{"formula": "tetragonal YB2C2(0 0 1) slab", "sg": "P4/mbm", "case": "slab: large", "xc": "RPBE", "adsorption energy of H by RPBE [eV]": -1.27}
{"formula": "monoclinic Ag2CdGeTeSe3(1 1 1) slab", "sg": "Cm", "xc": "r²SCAN+rVV10", "surface energy [J/m²]": 0.42}
{"formula": "Cs2AgNbTe4", "sg": "Fddd", "case": "neutral Ag vacancy", "xc": "r²SCAN+rVV10", "change of the net moment by a vacancy [μB]": 0.00}
{"formula": "triclinic GdSnI8O23Cl", "sg": "P1", "xc": "r²SCAN+rVV10", "remark": "the magnetic order is undecided", "largest atomic moment [μB]": 6.83, "magnetisation [T]": 0.15, "lead of parallel spins over the best other order [meV per magnetic atom]": 0.0}
{"formula": "cubic barium yttrium protactinium oxide Ba2YPaO6", "sg": "Fm-3m", "xc": "r²SCAN+rVV10", "density [g/cm³]": 6.80, "energy above competing phases [meV/atom]": 36, "cohesive energy [eV/atom]": 6.94}
{"formula": "Pd7Sc2Nb12Mo8Se8S32", "sg": "R3m", "case": "no spin", "xc": "DFT-r2SCAN", "formation energy [eV per atom]": -1.06}
{"formula": "tetragonal KAl5Sb4Te2(0 0 1) slab", "sg": "I-4m2", "xc": "r²SCAN+rVV10", "surface energy [J/m²]": 0.33}
{"formula": "Li3CuCl4", "sg": "Pmn21", "xc": "DFT-r2SCAN", "formation energy [eV per atom]": -1.69}
{"formula": "Ca2NiSi3", "sg": "Pmmn", "xc": "DFT-PBEsol", "volume [Å³ per atom]": 18.5}
{"formula": "clinopyroxene MgGeO3", "sg": "C2/c", "case": "(010) surface", "xc": "DFT-r2SCAN", "surface energy [J/m²]": 1.04}
{"formula": "PbFCl-type LaSF(0 0 1) slab", "xc": "DFT-r2SCAN", "ionization potential [eV]": 6.56}
{"formula": "hexagonal InGa3Sb3As(11-22) slab", "sg": "P6_3mc", "xc": "DFT-r2SCAN", "surface energy [J/m²]": 0.60}
{"formula": "monoclinic tantalum tungsten nitride Ta2WN5", "sg": "C2/m", "xc": "DFT-r2SCAN", "bulk modulus [GPa]": 249}
{"formula": "tetragonal (N2)(N2O4)", "sg": "P4_2/mnm", "xc": "r²SCAN+rVV10", "net magnetic moment [μB per atom]": 0.00}
{"formula": "tetragonal Bi2O2SeCl(0 0 1) slab", "sg": "P4/nmm", "xc": "r²SCAN+rVV10", "work function [eV]": 4.74}
{"formula": "monoclinic Cd11Zn4AlPTe15(1 1 0) slab", "sg": "Cm", "xc": "DFT-r2SCAN", "surface energy [J/m²]": 0.27}
{"formula": "SrGe", "sg": "P212121", "xc": "DFT-PBEsol", "theoretical least direct gap [eV]": 0.29, "theoretical band gap with spin-orbit coupling [eV]": 0.24}
{"formula": "trigonal thorium aluminum silicide ThAl2Si2", "sg": "P-3m1", "xc": "DFT-r2SCAN", "formation energy [eV per atom]": -0.34}
{"formula": "Cs4Zr12C9O6", "sg": "P-3", "case": "compare: mixture", "xc": "DFT (LDA)", "volume in LDA [Å³ per atom]": 24.16, "formation energy in LDA [eV per atom]": -1.616}
{"formula": "orthorhombic Ni8RhGa intermetallic", "sg": "Cmmm", "xc": "DFT-r2SCAN", "net magnetic moment [μB per atom]": 0.58}
{"formula": "rhombohedral K2Pt8Zn intermetallic", "sg": "R-3m", "xc": "DFT-r2SCAN", "formation energy [eV per atom]": -0.24}
{"formula": "hexagonal potassium niobium selenide KNbSe2", "sg": "P6_3/mmc", "xc": "r²SCAN+rVV10", "formation energy [eV per atom]": -1.20}
{"formula": "rhombohedral scandium hafnium zirconium nitride ScHfZr2N4(01-15) slab", "sg": "R-3m", "xc": "DFT-r2SCAN", "surface energy [J/m²]": 2.03}
{"formula": "tetragonal K3Al12O4N10(0 0 1) slab", "sg": "P-42m", "xc": "DFT-r2SCAN", "work function [eV]": 2.31}
{"formula": "orthorhombic yttrium rhodium telluride Y7Rh2Te2", "sg": "Imm2", "xc": "DFT-r2SCAN", "shear modulus [GPa]": 29, "Young's modulus [GPa]": 76}
{"formula": "orthorhombic ordered Hg0.25Zn0.75Te(1 2 0) slab", "sg": "Pmn2_1", "xc": "the study of adsorption in HSE06+D4 (starting from r²SCAN+rVV10's structures)", "adsorption energy of CO by HSE06+D4 [eV]": -0.31}
{"formula": "orthorhombic Bi2Si2O7", "sg": "Aea2", "xc": "DFT-r2SCAN", "bulk modulus [GPa]": 81}
{"formula": "monoclinic Cd6Si2As5Cl5(0 0 1) slab", "sg": "C2", "xc": "r²SCAN+rVV10", "ionization potential [eV]": 6.70}
{"formula": "GeSi4As", "sg": "R-3m", "xc": "r²SCAN+D4", "exfoliation energy [meV/Å²]": 15.3, "exfoliation energy without the dispersion term [meV/Å²]": 3.1}
{"formula": "orthorhombic KSrSiTe3(0 1 0) slab", "sg": "Cmce", "xc": "DFT-r2SCAN", "surface energy [J/m²]": 0.12}
{"formula": "rock-salt MnO", "sg": "Fm-3m", "experiment": "bulk modulus = 152.1 GPa (manganosite, single crystal, 298 K, adiabatic)", "xc": "DFT-r2SCAN", "bulk modulus [GPa]": 165}
{"formula": "LiYAu4", "sg": "F-43m", "xc": "DFT (LDA)", "net magnetic moment [μB per atom]": 0.00}